Computed values

| compound | case | method | remark | result |
|---|---|---|---|---|
| SiF4* → SiF3* + F* on Si-terminated tetragonal WSi2(112) with 14.5 preadsorbed Si atoms/nm² | slab area 1.24 × 10⁻¹⁴ cm² per cell | rev-vdW-DF2 | the barrier may be far too high, as the path may not begin at the reactant's lowest pose; the search may have missed a lower arrangement of the layer; DFT didn't follow the whole path | Si-F bond length in the transition state (breaking bond) 1.84 angstrom; abs(ν_imag) at the TS, rigid slab 62 cm-1; net QTAIM charge on the adsorbate in the transition state -0.60 e; E_ZPE(TS) − E_ZPE(IS) -0.04 eV |
| the reaction CH3CO* → CH3* + CO* on Rh(111) precovered with 11.9 O per nm² | 1.01 nm² cell | RPBE//rev-vdW-DF2 | - | forward activation barrier from the adsorbed reactant 1.37 eV; Ea,rev (from separately adsorbed products) 1.78 eV; transition-state destabilization relative to the clean surface, both energies referenced to the gas (positive = less stable) 0.97 eV |
| (100)-oriented Si0.5Ge0.5 (2×1 surface reconstruction, termination of 1 Cl/dimer atom) | one impact of a neutral 50 eV Ar atom, θ = 0°, impact point 0.1 Å from the topmost atom, Cl, trajectory 0.10 Å from Cl sitting 2.0 Å above the top and 0.75 Å from top-level Ge, T = 0 K, at the instant of maximum force on the projectile | r2SCAN+rVV10 on r2SCAN geometries | not checked against measurements; one trajectory, not a mean | potential energy relative to the slab at rest and the projectile at infinity 26.45 eV |
| gas-phase dissociation NbCl4(NHtBu)⁻ → NbCl4 + NHtBu⁻ | - | ωB97M-V//ωB97X-D3(BJ) | not checked against measurements | 0 K dissociation energy 4.80 eV |
| α-cristobalite SiO2(101) with 4.9 single silanols per nm² | C atom (in C10H31N5Ta; bonded to 3 H and N; one of 10 alike) of reacted Ta(NMe2)5 (turned into C10H31N5Ta (with H from the slab, on O)), coverage 0.61 per nm² | HSE06 ΔSCF on r2SCAN+rVV10 geometries | not checked against measurements; other products may be lower | ΔEb C 1s relative to C bonded to 3 H and N in PDMAT vapor 0.22 eV |
| In2O3 (amorphous) | O atom (bonded to 3 In; to 4 In without the defect; 1.62 Å from the defect) at an O vacancy (charge +2; the missing O was bonded to 3 In; nearest metals In at 2.1 Å, In at 2.2 Å, In at 2.4 Å, In at 2.8 Å and In at 3.3 Å) | DFT-r2SCAN | not checked against measurements; a learned potential made the glass; without the cell's charged background, about 0.2 eV higher per unit of positive charge; with the core hole its sign may differ | O 1s binding energy shift without final-state effects, relative to the O average in the defect-free film 0.01 eV; initial-state contribution to the O 1s binding energy shift, referenced to the same atom with no defect present 0.64 eV |
| gaseous RuMe2 | name: dimethylruthenium | binary-encounter-Bethe (BEB) theory on G0W0 levels//ωB97X-D3(BJ) | not checked against measurements | total electron-impact ionization cross section at the peak 14.9 Å²; electron energy E_max at peak ionization cross section 68 eV |
| MoO3 overlayer on Mo(321) | slab area 1.11 × 10⁻¹⁴ cm² per cell | r2SCAN+rVV10//rev-vdW-DF2 | not checked against measurements; lies above a mixture of thinner and denser layers in rev-vdW-DF2 | average binding energy per adsorbate at 4.5 per nm², with negative meaning bound -7.39 eV |
| the product complex of the gas-phase oxygen transfer Rh(MeCp) + N2O → RhO(MeCp) + N2 | triplet | ωB97M-V//ωB97X-D3(BJ) | not checked against measurements | 298 K enthalpy referenced to the isolated reactants -234.6 kJ mol⁻¹ |
| non-crystalline In–Ga–Zn oxide with [In]:[Ga]:[Zn] = 1:1:2 | O atom (bonded to 2 In and 2 Zn; 3.21 Å from the defect) at interstitial H (charge +1; as a hydroxyl; nearest metals Ga at 2.5 Å, Zn at 2.6 Å, Ga at 2.7 Å, In at 2.7 Å and In at 2.8 Å) | LAK on r2SCAN geometries | such values missed their lab check; a learned potential made the glass; includes a lasting rearrangement of the glass | ¹⁷O C_Q 0.96 MHz |
| zinc blende carborundum | N interstitial (N(i)), defect charge +1, spin magnetic moment 2 μB | DFT-r2SCAN | - | shortest N–C interatomic distance 1.33 angstrom; radial force constant of the shortest N–C pair 42.6 eV/Å²; d(N–Si) for the 2 closest Si atoms 1.76 angstrom; harmonic nitrogen–silicon stretch constant for the 2 closest silicon atoms 14.5 eV/Å² |
| rutile TiO2 with 1 Sr for Ti and 1 O vacancy in 12 formula units | lowest arrangement found, stress-free, space group P1, the ideal rutile cell's axes a ≤ b | DFT (LDA) | not checked against measurements; the rutile cell is probably only metastable; the rutile cell is partly reconstructed; the rutile cell can't hold a distortion that may lower it; undoped rutile TiO2 comes out much too soft; includes local shifts around the defects | mean polar displacement Δ_Ti along a 0.220 angstrom; average polar displacement of Ti along b 0.046 angstrom; mean polar off-centring of titanium along the c axis 0.075 angstrom |